{"compound": "gas-phase ion-pair formation e⁻ + AsHMe → AsMe⁺ + H⁻ + e⁻", "method": "r2SCAN-D4//ωB97X-D3(BJ)", "remark": "not checked against measurements", "0 K thermochemical threshold energy [eV]": 10.90}
{"compound": "monoclinic HfO2", "space_group": "P21/c", "system": "C on O's site next to N on O's site, charge +2, spin 1/2, on the O site with 3 Hf at a mean 2.08 Å and the O site with 3 Hf at a mean 2.08 Å, about C1 symmetry, nucleus: N with 1 C at 1.24 Å and 3 Hf at 2.25 to 2.63 Å, part of the defect, 1.24 Å from the atom with the most spin", "method": "HSE06 hybrid DFT", "net p-electron spin within the atom's projector augmented-wave sphere [electrons]": 0.115}
{"compound": "the aqueous cleavage of the Ge-Si bond of GeH(SiH3)F-SiH3 (a cluster model of SiGe) by HF2⁻", "system": "3 further explicit waters, etchant at 1 mol/L, an alternative to the lowest path found, associative path", "method": "LC-ωPBE-D3(BJ)/SMD//B3LYP-D4", "remark": "this method missed its lab check; ωB97M-V's barriers for Ge and SiGe are far above those from measured etch rates", "Gibbs free energy barrier at 25 °C (largest rise from the reactants or any preceding minimum) [kJ/mol]": 160.9}
{"compound": "interstitial Ca in a-C:H (36 at.% H)", "system": "q = +1, mean over supercells", "method": "r2SCAN+rVV10 on r2SCAN geometries", "remark": "not checked against measurements; the glass is a bond-switching model; charge or spin leaves the guest in some cells", "effective migration barrier over 10 Å, measured from the lowest site [eV]": 1.82}
{"compound": "β-Ga2O3", "space_group": "C2/m", "system": "pair made of Ti incorporated on the Ga sublattice and an O interstitial (Ti_Ga–O_i), lowest formation energy configuration for each q", "method": "HSE06 hybrid DFT", "remark": "not checked against measurements", "lowest principal value of the force dipole tensor at defect charge q = +1, Fermi level at the top of the valence band (positive when it dilates the crystal) [eV]": 6.5, "intermediate principal component of the defect elastic dipole in charge state +1, Fermi energy at the valence-band maximum, positive for a defect that expands the host [eV]": 8.9, "P_max(q = +1, EF = E_VBM), largest eigenvalue of the elastic dipole tensor (positive = expansion) [eV]": 12.1}
{"compound": "CF2 on the bare cobalt (0001) surface", "system": "molecularly adsorbed at 1.19 per nm²", "method": "rev-vdW-DF2", "remark": "the same calculation in r2SCAN+rVV10 missed its lab check; at best metastable, as a reacted form is lower in r2SCAN+rVV10", "adsorption energy (negative if bound) [eV]": -2.33}
{"compound": "bare Cu(111)", "system": "ordered monolayer of the carboxylic acid C3H6O2 (R-COOH → RCOO* + ½ H2, R = ethyl), 5.21 molecules per nm², 2 per cell", "method": "BEEF-vdW on rev-vdW-DF2 geometries", "remark": "not checked against measurements", "reaction energy per molecule relative to the uncoated surface and gas-phase molecules (negative = favorable) [eV]": -0.41, "work function of the bare surface [eV]": 4.99}
{"compound": "gaseous MoCpMe", "system": "name: (cyclopentadienyl)(methyl)molybdenum", "method": "B2GP-PLYP-D3(BJ)//ωB97X-D3(BJ)", "remark": "not checked against measurements", "first vertical ionization energy [eV]": 6.39, "AIE [eV]": 6.18, "adiabatic electron affinity [eV]": 0.64, "vertical photodetachment energy of the anion [eV]": 0.91}
{"compound": "gas-phase reaction Ti(NMe2)3(O2CH) → TiH(NMe2)3 + CO2", "method": "transition-state theory on PBE0-D3(BJ)", "remark": "not checked against measurements", "log10 of the high-pressure-limit rate constant in s⁻¹ at 200 °C": -5.4, "log10 of the high-pressure-limit rate constant in s⁻¹ at 300 °C": -2.1, "log10 of the high-pressure-limit rate constant in s⁻¹ at 400 °C": 0.2}
{"compound": "Rh", "space_group": "Fm-3m", "system": "Al-O pair (Al on Rh's site and interstitial O), 108-atom host supercell", "method": "r2SCAN meta-GGA", "Al–O distance in the lowest-energy configuration found [angstrom]": 1.76}
{"compound": "an interstitial O2 molecule in amorphous In-Ga-Zn oxide (In:Ga:Zn = 2:1:2)", "system": "at a site beside a void where it rests at charge 0 as a triplet O2 molecule, with O bonded to Zn at 2.35 Å, and O bonded to In at 2.56 Å", "method": "r2SCAN meta-GGA", "remark": "a learned potential made the glass; not checked against measurements, and a related check on crystals missed; one site in one model", "U_eff [eV]": 0.13}
{"compound": "Cu2O(100) with 5.6 bridging OH per 100 Å² (model for the native oxide on copper)", "system": "HfCl4 adsorbed on a full inhibitor layer of (dimethylamino)trimethylsilane (bound by SiMe3(NMe2) + H* → SiC3H9* + C2H7N; 2.8 per nm²), less one molecule per cell,, slab cell with a surface area of 1.43 nm²", "method": "optB88-vdW//r2SCAN+rVV10", "remark": "not checked against measurements; includes a rearrangement of the surface", "E_ads of the molecule (negative = bound) [eV]": -1.58}
{"compound": "gas-phase reaction Si(SiMe3)F3 → SiF3 + SiMe3", "method": "PBE0-D3(BJ)", "bond dissociation energy at 298 K (as an enthalpy) [kJ/mol]": 350.4, "reaction entropy at 298 K and 1 bar [J/(mol K)]": 178}
{"compound": "MeC(NMe)2* + N2H4* → MeC(NMe)(NHMe)* + NH2NH* on Ru(0001)", "system": "HMe-amd: N,N'-dimethylacetamidine, Me-amd: N,N'-dimethylacetamidinate", "method": "harmonic transition-state theory on optB88-vdW//rev-vdW-DF2", "remark": "the same calculation in rev-vdW-DF2 missed its lab check on barriers", "common logarithm of the rate constant of the forward reaction in s⁻¹ per site, at 200 °C and unit coverages": 6.8, "common logarithm of the rate constant of the forward reaction in s⁻¹ per site, at 300 °C and unit coverages": 7.6, "common logarithm of the rate constant of the forward reaction in s⁻¹ per site, at 400 °C and unit coverages": 8.2, "log10 of the reverse rate constant in s⁻¹ at 300 °C, per site at unit coverages": 6.5}
{"compound": "SiOCH, modeled as methylated amorphous SiO2 with 2.8 Si-CH3 and 1.4 OH per nm²", "system": "inhibitor layer of hexamethyldisilazane (bound by SiMe3(NHSiMe3) + H* → SiC3H9* + SiC3H11N), slab cell with a surface area of 1.45 nm²", "method": "r2SCAN+rVV10", "remark": "this method missed its lab check on layers' densities and losses; another form might fill its gaps; one patch of a glass that a learned potential made; the slab may have a lower form", "saturation coverage, until sites run out or further molecules gain over 0.5 eV less than the first [molecules per nm²]": 0.7}
{"compound": "β-Si3N4(0001) surface with OH and NH densities of 6.0 and 6.0 nm⁻², respectively", "system": "reaction N-H* + Hf(NMe2)4 → N-Hf(NMe2)3* + HNMe2 (Hf(NMe2)4 = tetrakis(dimethylamido)hafnium) at a full inhibitor layer of (dimethylamino)trimethylsilane (bound by SiMe3(NMe2) + H* → SiC3H9* + C2H7N; 2.0 per nm²), less one molecule per cell,, 10 Pa gas pressure, 1.50 nm² cell", "method": "transition-state theory on HSE06-D3(BJ)//r2SCAN+rVV10", "remark": "not checked against measurements; an unconfirmed saddle; other bonds change too; the slab has a lower form; with estimated vibrations", "log10[k(250 °C)/s⁻¹] for the adsorbed precursor state reacting": -0.7}
{"compound": "Cl atom transfer from adsorbed SiCl2I2 to the Si-terminated C54-TiSi2(111) surface, leaving SiClI2*", "method": "optB88-vdW//rev-vdW-DF2", "remark": "the same calculation in rev-vdW-DF2 missed its lab check", "activation energy from the adsorbed reactant [eV]": 0.71, "transition-state level on the energy profile, with the gas-phase reactant as zero [eV]": 0.02}
{"compound": "parallel-stacked bilayer InSe switched from AbbA BccB to AbbA CaaC by interlayer sliding", "system": "+1% equibiaxial strain, bottom-up stacking notation, uppercase anions", "method": "optB86b-vdW", "remark": "not checked against measurements; sensitive to the choice of valence shells", "energy per unit length of a shear soliton (FK model) [eV/nm]": 0.652, "tensile domain-wall energy per unit length in the FK model [eV/nm]": 1.067, "tensile domain wall width (Frenkel-Kontorova model) [nm]": 5.32}
{"compound": "AlHI2(a) → AlI2(a) + H(a) on CoAl(110)-Al/Co", "method": "RPBE//rev-vdW-DF2", "remark": "only an estimate, as no saddle converged", "transition-state level on the energy profile, with the gas-phase reactant as zero [eV]": -2.14}
{"compound": "sapphire (Al2O3)", "system": "Al interstitial (Al_i), charge 0, spin 1/2, about C3 symmetry, nucleus: Al with 3 O at 1.81 Å, part of the defect and with the most spin", "method": "r2SCAN on HSE06 geometries", "remark": "the state is in doubt", "²⁷Al quadrupolar coupling constant [MHz]": 4.31, "Voronoi spin population of the atom [electrons]": 0.321}
{"compound": "amorphous phase of In-Ga-Zn-O with 5:1:6 cation stoichiometry", "system": "O atom (bonded to 1 In, 1 Ga and 2 Zn; 3.32 Å from the defect) at an O vacancy holding two H (charge +2; as one H on metal and a hydroxyl; the missing O was bonded to 1 In and 3 Zn; nearest metals Zn at 1.8 Å, In at 2.0 Å, Zn at 2.4 Å, Zn at 2.4 Å and In at 3.6 Å)", "method": "HSE06 on r2SCAN geometries", "remark": "such values missed their lab check; a learned potential made the glass; includes a lasting rearrangement of the glass", "¹⁷O C_Q [MHz]": -3.28}
{"compound": "amorphous InGaZnO4 of low density (5.53 g/cm³)", "system": "O atom (bonded to 2 In and 2 Zn; 3.28 Å from the defect) at interstitial H (charge -1; as H on metal; nearest metals In at 1.9 Å, In at 2.3 Å, Ga at 3.2 Å, In at 3.2 Å and In at 3.3 Å)", "method": "r2SCAN meta-GGA", "remark": "such values missed their lab check; a learned potential made the glass; usually not the lowest form at this charge; the sign means little, as η is near 1", "¹⁷O C_Q [MHz]": -1.71, "quadrupole asymmetry parameter η": 0.97}
{"compound": "the gas-phase reaction GeH2(AsH3) → GeH2 + AsH3", "method": "a collision-limit estimate on ωB97M-V//PBE0-D3(BJ)", "remark": "not checked against measurements", "log10 of the upper limit to the high-pressure-limit rate constant (s⁻¹) at 200 °C": 9.7, "log10 of the upper limit to the high-pressure-limit rate constant (s⁻¹) at 300 °C": 10.8, "log10 of the upper limit to the high-pressure-limit rate constant (s⁻¹) at 400 °C": 11.6}
{"compound": "gas-phase reaction MoO2Br2 + SiF(OSiH3)3 → MoO2BrF + SiBr(OSiH3)3", "system": "second reactant: a molecular model of a fluoride; surface modeled: silica", "method": "PW6B95-D3(BJ)//ωB97X-D3(BJ)", "remark": "not checked against measurements", "molar reaction enthalpy ΔrH at T = 298 K [kJ/mol]": 69.5}